| Formula | Symmetry | Case | Functional | Remark | Result |
|---|---|---|---|---|---|
| second transition state in the aqueous oxidation of the Si-Ge bond of SiH2(GeH3)-GeH3 (a cluster model of SiGe) by H2O2 with F⁻ | - | 3 further explicit waters, etchant at 1 mol/L, its parts already together, multistep oxidation; at this point: Ge-O forms, Si-Ge breaks, O-O breaks and H transfer | B3LYP-D4/C-PCM | - | Si-Ge bond distance (bond to the leaving group) 2.567 Å; magnitude of the imaginary wavenumber 420 cm^-1 |
| NiCl<sub>2</sub>(s) | R-3m | etch reaction NiCl2(s) + 2 HNMe2(g) → Ni(NMe2)2(g) + 2 HCl(g) | rev-vdW-DF2//r²SCAN+rVV10 | only r2SCAN+rVV10 has a lab check's verdict; its electronic state is in doubt | overall reaction energy per removed atom 3.05 eV |
| SiH2(NEt2)2 adsorbed on bare anatase TiO2(101) | - | undissociated, 0.52 molecules/nm² | ωB97M-V//r²SCAN+rVV10 | not checked against measurements; partly dissociated, with a bond stretched by over 18%; at best metastable, as a reacted form is lower in r2SCAN+rVV10 | binding energy to the surface (negative if bound) -1.37 eV |
| reaction Ru(Me-amd)2* + H* → Ru(Me-amd)* + HMe-amd* on Ru(10-15) | - | HMe-amd: N,N'-dimethylacetamidine, Me-amd: N,N'-dimethylacetamidinate | harmonic transition-state theory on RPBE//rev-vdW-DF2 | the barrier may be far too high, as the path may not begin at the reactant's lowest pose | log10 k<sub>fwd</sub> (s⁻¹ per site, unit coverages) at 200 °C -0.8; log10 k<sub>fwd</sub> (s⁻¹ per site, unit coverages) at 300 °C 1.8; log10 k<sub>fwd</sub> (s⁻¹ per site, unit coverages) at 400 °C 3.5 |